First-principles data

According to DFT-r2SCAN, perovskite SrIrO3 (space group Pnma) has a max. atomic moment of 0.46 μB, a magnetization of 0.19 T, an abs((N_↑ − N_↓)/(N_↑ + N_↓)) at E_F of 87 % and an energy by which FM order is favored over the best competing order of 18 meV per magnetic atom.